compound; case; theory; remark; adsorption energy, negative when adsorption is favourable [eV]
benzaldehyde adsorbed on Si(100)-(2×1), with one Cl on each dimer atom; coverage 0.85 per nm², intact; r2SCAN+rVV10; "not checked against measurements; at best metastable, as a reacted form is lower in r2SCAN+rVV10"; -0.41
β-Si3N4(0001) with 6.0 F and 6.0 NH per nm² and adsorbed CO; coverage 0.67 × 10¹⁴ cm⁻², molecular state; ωB97M-V//r2SCAN+rVV10; not checked against measurements; -0.19
SF4 adsorbed on hydroxylated α-cristobalite SiO2(101) with 4.9 single Si–OH groups per nm²; coverage 0.61 × 10¹⁴ cm⁻², molecular state; rev-vdW-DF2//r2SCAN+rVV10; the same calculation in r2SCAN+rVV10 missed its lab check; -0.47
SiCl2 adsorbate on non-crystalline Al2O3 with an areal density of 7.2 OH groups per nm²; coverage 0.90 × 10¹⁴ cm⁻², molecular state; HSE06-D3//r2SCAN+rVV10; "not checked against measurements; one small patch, and a learned potential made the glass; the surface is metastable, as it has a lower form; at best metastable, as a reacted form is lower in r2SCAN+rVV10; a bond of the surface opens"; -2.04